Calculations on ZnEt2 adsorbed on bare α-Al2O3(1-102) (0.82 intact molecules per nm²) with HSE06-D3//r2SCAN+rVV10 (remark: not checked against measurements) yield an adsorption energy (negative if bound) of -1.79 eV.
With RPBE, we obtain for the substitutionally Bi-doped Σ9 (221)[1-10] symmetric tilt boundary in fcc Cu (boundary decorated with one Bi atom per 0.39 nm², elongated along its normal at 0 K with the cross-section held fixed, bicrystal cell of 80 sites, smallest width 5.1 Å, interboundary distance 12 Å) (remark: not checked against measurements; a rearranged structure's, as it gave way in part first, so it may depend much on the loading steps; usually a few % past an instability) a σ_ideal (peak normal tensile stress) of 8.3 GPa.
With RPBE, we obtain for B at the Σ19 (116)[1-10] symmetric tilt grain boundary in bcc W (one solute atom per 0.62 nm²) (remark: the same calculation in r2SCAN missed its lab check) an E_seg,min (from a bulk W interstitial site, negative if bound) of -3.70 eV.
Calculations on MoF6* + H* → MoF5* + HF* on Si-terminated Mo3Si(110) with a H precoverage of 14.8 per nm² (supercell area of 1.35 nm²) with harmonic transition-state theory on RPBE//rev-vdW-DF2 (remark: the layer rearranges into a higher form than its reference, and a lower one may exist; may be too fast, as any rise to the separated fragments isn't counted) yield a log10 of the forward rate constant in s⁻¹ at 200 °C, per site at unit coverages of -8.5, a log10 of the forward rate constant in s⁻¹ at 300 °C, per site at unit coverages of -4.7 and a log10 of the forward rate constant in s⁻¹ at 400 °C, per site at unit coverages of -2.1.
With ωB97M-V//r2SCAN+rVV10, we obtain for the ligand transfer F* + BCl3 → Cl* + BFCl2, which hands Cl to a top Al atom (originally bonded to 5 F) on (11-20) face of alpha-AlF3 (1.39 nm² supercell) (remark: r2SCAN+rVV10 missed its lab check on barriers; a lower path may exist) an energy barrier from the adsorbed state of 0.33 eV, a TS energy relative to separated reactants of -0.96 eV, a transition-state energy relative to the adsorbed products of 0.10 eV and an overall activation energy with desorption included, taken as the largest climb from any state to a later one of 0.92 eV.
With ωB97M-V/C-PCM//B3LYP-D4, we obtain for the reaction HCl + Se(GeH3)(GeH2OH) → SeH(GeH3) + GeH2Cl(OH) in aqueous solution (1 mol dm⁻³ in pure water, undissociated forms, no explicit solvent) (remark: checked against only a few measurements) a G(products) − G(reactants) at 25 °C of -19.6 kJ mol⁻¹.
Calculations on an isolated W adatom on Ru(0001) with 25% Ge in the top layer with RPBE (remark: the same calculation in r2SCAN+rVV10 missed its lab check on metal adatoms; the added element's arrangement is assumed) yield an energy of adsorption from the free atom (negative for stable adsorption) of -5.759 eV.
Calculations on a surface O atom (bonded to H and 2 Hf; donating an H bond to O; 0.3 Å below the adsorbate-free surface's top heavy atom) beside the adsorbed product of the step O-H* + O-HfCl3* → (O)2HfCl2* + HCl (earlier: HfCl4 binds at O-H and loses Cl as HCl) on hydroxylated m-HfO2(001) at a bridging OH coverage of 7.6 nm⁻² (areal coverage of 0.95 per square nanometer) with r2SCAN+rVV10 (remark: the product may have lower forms) yield a r(O-H) of 1.00 Å, a shortest O–Hf bond length of 2.10 Å, a longest O–Hf bond length of 2.12 Å and a d(H···O) of the donated H-bond of 1.67 Å.